Calculated properties

- monoclinic Br6LiRb2Ru (C2/m): r²SCAN+rVV10 mean Bader charge (Rb) 0.87 e, mean Bader charge (Li) 0.90 e, mean Bader charge (Ru) 0.92 e, mean Bader charge (Br) -0.59 e
- hexagonal AgMgSr (P-62m): DFT-r2SCAN electrons per atom (filled shells, Ag 4d) 9.9, band centre from the Fermi level (filled shells, Ag 4d) -5.11 eV
- cubic NSnSr3 (Pm-3m): r²SCAN+rVV10 mean Bader charge (Sr) 1.34 e, mean Bader charge (Sn) -2.06 e, mean Bader charge (N) -1.96 e
- CsCuS (Cmcm): r²SCAN+rVV10 energy of formation -0.89 eV per atom
- Li14MgSi4 (I-42d): DFT-r2SCAN hole mass (in the ab plane) 0.95 m_e, hole mass (along c) 1.1 m_e
- tetragonal Br2Cs2I4Nb (I4/mmm): r²SCAN+rVV10 Neel temperature 9.1 K, mean field temperature 22 K, Curie Weiss temperature -22 K, magnon bandwidth 11 meV
- LiCe2In3 (P63/mmc): DFT-r2SCAN states at the Fermi level 0.62 per eV per atom
- monoclinic As3C3Cr4Ta2 (C2/c): DFT-r2SCAN states at Fermi level with spin-orbit coupling 0.48 per eV per atom